Simulation summary

WN (No. 221), Al dissolved, rich limits from the elemental reference phases or the onset of spontaneous vacancy formation, neglecting secondary compound phases / optB86b-vdW on r2SCAN geometries (remark: not checked against measurements; this route is in doubt) / activation energy for interstitial diffusion at equilibrium under W-rich conditions, referenced to the most stable site 7.25 eV / activation energy for interstitial diffusion at equilibrium under N-rich conditions, referenced to the most stable site 7.25 eV
rutile TiO2 (P42/mnm), vacancy of O, charge +1, spin 1/2, about Cs symmetry, nucleus: Ti with 5 O at 1.75 to 1.98 Å, 2.84 Å from the atom with the most spin / r2SCAN on HSE06 geometries (remark: hardly checked against measurements for such a metal; the defect's images may have set the spin's place; much of the isotropic part may be the PAW potential's error; its structure isn't quite that of the measured centre; the orbital term is left out, and may be large; in a test radical the isotropic part was over 25% off the all-electron value) / isotropic part of the ⁴⁷Ti hyperfine tensor -1.71 MHz
V_O near the interface of orthorhombic Hf0.5Zr0.5O2 with its (100) face on amorphous SiO2, 0.3 Å into the orthorhombic Hf0.5Zr0.5O2 from interface 1, total charge 0, reaction: the O vacancy + H2 → 2 H on its cations / r2SCAN+rVV10 (remark: one path at one site in one model; the bonds that change differ from those named; not checked against measurements) / reverse barrier 1.70 eV
aqueous cleavage of the Hf-N bond of Hf(NH2)3-NHHf(NH2)3 (a cluster model of a nitrogen-rich nitride of Hf) by H3PO4, 3 additional explicit waters, etchant concentration 1 mol/L, via initial coordination of the entering group to the metal / ωB97M-V/SMD//B3LYP-D4 (remark: this method missed its lab check; another path, with a much lower barrier, may be taken instead; the metal has fewer neighbors than in many solids, so may react far more easily than its film; the metal may hold too few waters; ωB97M-V's barriers on metals are below measured ones; forms with a further bridge, which can be much lower, were left out) / electronic part (gas phase) of the Gibbs activation barrier at 25 °C 126.2 kJ/mol / implicit-solvent correction to the activation free energy at 25 °C -39.0 kJ/mol / zero-point energy contribution to the Gibbs free energy of activation at 25 °C -11.6 kJ/mol / thermal enthalpy part of the Gibbs energy barrier at 25 °C -0.8 kJ/mol / activation entropy term −TΔS‡ at 25 °C 1.9 kJ/mol
one Y atom on free-standing monolayer 1H-WS2 with a vacancy of one W and three of its S neighbours (cut from the upper face), where it lands from above / r2SCAN+rVV10 (remark: this method missed its lab check) / signed height from the midplane of the layer, positive above 0.72 angstrom
argon–rhodium neutral-atom pair in isolation, lowest electronic state found, classical scattering, repulsive part of the potential, vs. center-of-mass energy / scalar-relativistic LDA (remark: not checked against measurements) / transport cross section at 100 eV 3.78 Å² / transport cross section at 300 eV 2.37 Å² / transport cross section at 1000 eV 1.28 Å² / transport cross section at 3000 eV 0.627 Å²
the aqueous conversion of [Ge(HO2)2(OH)4]²⁻ (octahedral, singlet, ligand bound by 2 O, protonated at O ×2) to [GeO(HO2)2(OH)2]²⁻ (trigonal bipyramidal, singlet, ligand bound by 2 O, protonated at O ×2), balanced by liquid water; ligand, in any protonation state: peroxide / r2SCAN-D4/SMD//B3LYP-D4 with no outer waters (remark: not checked against measurements) / ΔG°(25 °C) 25.5 kJ/mol
gaseous TaS⁺, triplet, cation of: tantalum monosulfide / PBE0-D3(BJ)//ωB97X-D3(BJ) (remark: the singlet is spin-contaminated, so the true gap is probably about twice this; a ground state's spin is unsure) / E(singlet) − E(triplet) 0.14 eV
the gas-phase ion-pair formation e⁻ + Ru(dmbd)(CO) → Ru(dmbd)⁻ + CO⁺ + e⁻, dmbd: 2,3-dimethylbutadiene / PBE0-D3(BJ)//ωB97X-D3(BJ) (remark: not checked against measurements) / Eth (thermochemical, 0 K) 16.04 eV
reaction Ti(CH2)(CH3)Cp2* → Ti(CH3)Cp2* + CH2* on Al-terminated Al3Ti(110) / harmonic transition-state theory on RPBE//rev-vdW-DF2 (remark: no saddle was found on the path) / log10 k_fwd (s⁻¹) at 200 °C 12.3 / log10 k_fwd (s⁻¹) at 300 °C 12.5 / log10 k_fwd (s⁻¹) at 400 °C 12.6 / 300 °C reverse rate constant per site at unit coverages, log10(k/s⁻¹) 13.1
TiN (100), bare, WF6 adsorbed on a full inhibitor layer of bis(dimethylamino)dimethylsilane (bound by SiMe2(NMe2)2 → SiC4H12N* + C2H6N*; 1.1 per nm²), less one molecule per cell,, surface cell area 1.78 nm², p = 10 Pa / transition-state theory on optB88-vdW//r2SCAN+rVV10 (remark: not checked against measurements; its electronic state is in doubt; with estimated vibrations) / log10(θ) at adsorption-desorption equilibrium for the intact molecule, 400 °C, reactions ignored 0.0
individual Pt atom on the (0001) surface of Ru / DFT (PBEsol) (remark: the same calculation in r2SCAN+rVV10 missed its lab check on metal adatoms) / Ead, free-atom reference (negative for exothermic adsorption) -5.830 eV
H3PO4-mediated Si–N bond cleavage in the Si(NH2)3-NHSi(OH)3 cluster model of SiN_x in water, explicit solvation by 3 further H2O, 1 mol dm⁻³ etchant, by an associative mechanism / ωB97M-V/SMD//B3LYP-D4 (remark: this method missed its lab check; probably overstates the barrier, as another protonated group would leave first; ωB97M-V's Si-N barriers are far below those from measured etch rates) / electronic part (gas phase) of the Gibbs activation barrier at 25 °C 62.3 kJ/mol / implicit-solvent correction to the activation free energy at 25 °C -6.9 kJ/mol / zero-point energy contribution to the Gibbs free energy of activation at 25 °C -5.2 kJ/mol / thermal enthalpy part of the Gibbs energy barrier at 25 °C -5.1 kJ/mol / activation entropy term −TΔS‡ at 25 °C 11.2 kJ/mol
wurtzite GaN (P63mc), B on Ga's site next to interstitial F, in its lowest form at each charge / HSE06 hybrid DFT (remark: not checked against measurements) / thermodynamic transition level ε(0/-1) relative to the valence band maximum at a hydrostatic volumetric strain of -1.5% 1.994 eV / thermodynamic transition level ε(0/-1) relative to the valence band maximum at a hydrostatic volumetric strain of +1.5% 1.934 eV / Fermi level above EV at which the stable charge state changes between 0 and -1, with -2% biaxial strain in the (001) plane 1.210 eV / Fermi level above EV at which the stable charge state changes between 0 and -1, with +2% biaxial strain in the (001) plane 2.555 eV / (0/-1) charge transition level above the VBM at -1% strain under uniaxial stress along [100], most favorable defect orientation 1.936 eV / (0/-1) charge transition level above the VBM at +1% strain under uniaxial stress along [100], most favorable defect orientation 2.124 eV
amorphous In-Ga-Zn-O (In:Ga:Zn = 2:2:1), O atom (bonded to 3 In and 1 Zn; 2.64 Å from the defect) at interstitial H (charge -1; as H on metal; nearest metals In at 1.8 Å, In at 2.0 Å, Ga at 2.8 Å, In at 3.1 Å and Zn at 3.2 Å) / LAK on r2SCAN geometries (remark: such values missed their lab check; a learned potential made the glass; usually not the lowest form at this charge) / ¹⁷O quadrupole coupling C_Q (eQV_zz/h) 2.27 MHz
amorphous In-Ga-Zn-O (In:Ga:Zn = 3:1:2), O atom (bonded to 2 In and 1 Ga; 2.40 Å from the defect) at interstitial H (charge +1; as a hydroxyl; nearest metals Zn at 2.5 Å, In at 2.7 Å, Ga at 2.8 Å, Ga at 3.0 Å and In at 3.1 Å) / HSE06 on r2SCAN geometries (remark: such values missed their lab check; a learned potential made the glass; the structure isn't a minimum in HSE06) / ¹⁷O quadrupole coupling C_Q (eQV_zz/h) 4.00 MHz